Simulation summary

We ran r²SCAN+D3(BJ) on the C(N) defect (site 3 of 5) in Ga6N5P (Cm) (site fraction 1/10) (remark: doubtful) and found that its substitution energy E_sub is 2.24 eV. When the Sb(As) defect (site 2 of 5) in In6PAs5 (P3m1) (site fraction 1/20) is calculated with PBEsol+D3(BJ) (remark: doubtful: it includes the strain energy of another functional's geometry), the substitution energy E_sub is 0.46 eV. When a zinc atom occupying a boron lattice site in BMgO3Rb (P63/mmc, hexagonal) (1/6 substitution) is calculated with PBEsol+D3(BJ) (remark: doubtful: it includes the strain energy of another functional's geometry), the substitution energy E_sub is 5.21 eV. We ran PET-OMat-S (machine-learned potential) on the Nb(Sn) defect in SnSrN2 (P4/nmm) (site fraction 1/8) and found that its substitution energy E_sub is -3.00 eV. We ran PET-OMat-S+D3(BJ) (machine-learned potential) on Pb substituting for Al in Al2GaB3N3P3 (P-62m) (1 in 6) and found that its substitution energy E_sub is 4.09 eV. When the In(Cr) defect in CrMo3N4 (P-3m1) (site fraction 1/4) is calculated with DFT-PBE (remark: doubtful), the substitution energy E_sub is 3.89 eV. When Ge substituting for As (site 3 of 8) in As4P (Cm) (1 in 24) is calculated with PBE+D3(BJ), the substitution energy E_sub is 0.04 eV. When Cl substituting for Te in wurtzite CdTe (P63mc) (1 in 18) is calculated with revPBE+D3(BJ) (remark: doubtful: it includes the strain energy of another functional's geometry), the substitution energy E_sub is 0.20 eV. We ran optB88-vdW on the Cd(In) defect (10-fold site) in InTe (indium monotelluride) (I4/mcm) (site fraction 1/16) (remark: doubtful: it includes the strain energy of another functional's geometry) and found that its substitution energy E_sub is 0.66 eV. When the Re(Mo) defect in ordered W0.5Mo0.5Se2 (P-6m2) (site fraction 1/4) is calculated with PET-OMat-S+D3(BJ) (machine-learned potential), the substitution energy E_sub is 1.28 eV. We ran DFT-PBE on the Ga(Zn) defect (site 2 of 2) in ordered Mg0.25Zn0.75O (Amm2) (site fraction 1/12) and found that its substitution energy E_sub is -0.17 eV. We ran SevenNet-0 (machine-learned potential) on the S(Se) defect in ordered W0.5Mo0.5SeTe (P-6m2) (site fraction 1/8) (remark: doubtful: it includes the strain energy of another functional's geometry) and found that its substitution energy E_sub is -0.22 eV. When the Mo(Ta) defect in body-centered cubic tantalum metal (site fraction 1/32) is calculated with DFT-PBE (remark: doubtful: it includes the strain energy of another functional's geometry), the substitution energy E_sub is -0.35 eV. When the Ni(Pt) defect in half-Heusler PtScSb (site fraction 1/8) is calculated with DFT (r2SCAN), the substitution energy E_sub is 1.11 eV. When P substituting for Se in a sheet of Sn2PtS4Se2 (1 in 6) is calculated with DFT-PBE, the substitution energy E_sub is 1.18 eV. We ran MACE-MPA-0 (machine-learned potential) on Si substituting for Ga (next to 3 As and 1 Sb) in In2GaSbAs2 (P3m1) (1 in 6) and found that its substitution energy E_sub is 1.15 eV. We ran rVV10 on the P(Si) defect (site 4 of 4) in ordered Si0.5Sn0.5 (P1) (site fraction 1/16) (remark: doubtful: it includes the strain energy of another functional's geometry) and found that its substitution energy E_sub is 0.10 eV. When the Hg(Al) defect (next to 3 As and 1 P) in ordered AlP0.5As0.5 (P3m1) (site fraction 1/18) is calculated with DFT-PBEsol (remark: doubtful: it includes the strain energy of another functional's geometry), the substitution energy E_sub is 2.06 eV. We ran DFT-PBEsol on the Bi(Se) defect in Pb3S2Se (I4/mmm) (site fraction 1/5) (remark: doubtful) and found that its substitution energy E_sub is 2.28 eV. When the Sb(Te) defect (site 2 of 4) in Sn4PbSeTe4 (Fmm2) (site fraction 1/12) is calculated with r²SCAN+rVV10 (remark: doubtful: it includes the strain energy of another functional's geometry), the substitution energy E_sub is 1.09 eV. When the P(Sn) defect in ordered Sn0.25Si0.75 (P3m1) (site fraction 1/9) is calculated with PET-OMat-S (machine-learned potential), the substitution energy E_sub is -0.40 eV. We ran BLYP on As substituting for P (3-fold site) in Au2P3 (C2/m) (1 in 18) (remark: doubtful: it includes the strain energy of another functional's geometry) and found that its substitution energy E_sub is 0.15 eV. When the Y(Sr) defect in tetragonal strontium dicarbide (site fraction 1/8) is calculated with SevenNet-0+D3(BJ) (machine-learned potential), the substitution energy E_sub is -0.40 eV. When the Zr(Ti) defect in Co6WTi (P4/mmm) (site fraction 1/4) is calculated with PET-MAD-S 1.6 (machine-learned potential), the substitution energy E_sub is 0.62 eV. We ran DFT (LDA) on the Pb(Al) defect (next to 9 Al and 5 Ru) in Al3Ru2 (I4/mmm) (site fraction 1/15) (remark: doubtful: it includes the strain energy of another functional's geometry) and found that its substitution energy E_sub is 3.08 eV. We ran MACE-MPA-0 (machine-learned potential) on the Sb(Ge) defect in Ge3N4 (germanium(IV) nitride) (I-43d) (site fraction 1/12) and found that its substitution energy E_sub is 2.13 eV. We ran PET-MAD-S 1.6 (machine-learned potential) on Ti substituting for Nb in NbWSe3Te (P3m1) (1 in 4) (remark: doubtful: it includes the strain energy of another functional's geometry) and found that its substitution energy E_sub is -0.46 eV. When the Ta(Nb) defect (site 5 of 8) in Nb2CN (Pm) (site fraction 1/16) is calculated with DFT (r2SCAN) (remark: doubtful: the cells may differ in a second way, such as a distortion that only some of them made, so their differences needn't come from the stated change), the substitution energy E_sub is -0.06 eV. When Ga substituting for Al in LiAlO2 (P41212) (1 in 8) is calculated with DFT (LDA) (remark: doubtful: it includes the strain energy of another functional's geometry), the substitution energy E_sub is 3.19 eV. When Sr substituting for La in L12 LaSn3 (Pm-3m) (1 in 8) is calculated with DFT (r2SCAN), the substitution energy E_sub is 0.85 eV. We ran DFT-PBEsol on the I(Br) defect in a sheet of AuBr (gold monobromide) (site fraction 1/18) and found that its substitution energy E_sub is 0.03 eV. We ran DFT-PBE on the Se(Cl) defect (next to 3 Ca and 3 Sr) in ordered Ba0.5Sr0.5CaNCl (R3m) (site fraction 1/8) and found that its substitution energy E_sub is 1.83 eV.